Simulation summary

With DFT-PBEsol, we obtain for ordered Mg0.75Zn0.25O(11-20) (R-3m) (thickness t = 7.5 Å) an ionization energy of 4.66 eV. Calculations on rhombohedral LaGaO3(11-20) (R-3c) (thickness t = 11.2 Å) with DFT-PBE yield an ionization energy of 6.12 eV.